crystal  space group  case  method  result
UNi4In  F-43m  +1.5% uniaxial strain along [110], other dimensions held  GGA-PBEsol  calculated band gap 0.0 eV
gadolinium cuprate  I4/mmm  ε_[100] = -2.4%, uniaxial  OFR2  density of states within about 0.2 eV of the Fermi level 0.099 states/eV per atom; spin polarisation near the Fermi level 3.14 %; largest spin moment on one atom 6.639 μB
Ag₄Au₅Zn  P2/m  ε_[100] = +0.5%, uniaxial  r²SCAN  density of states within about 0.2 eV of the Fermi level 0.262 states/eV per atom
Nb4Zn  Fmmm  -  BEEF-vdW  density of states within about 0.2 eV of the Fermi level 0.944 states/eV per atom
Li₂TiBr₆  P3̄1m  -  CAM-B3LYP  calculated smallest direct gap 5.672 eV
D019 Ti3Sn  P63/mmc  +2% biaxial strain in the (0001) plane, other dimensions held  GGA-PBEsol  calculated band gap 0.0 eV
Tl₈Al  I4/mmm  constrained to the In₈Al lattice  HSE  calculated band gap 0.0 eV
Pb5Bi2OSe  P4/mmm  -  SG4  calculated band gap 0.0 eV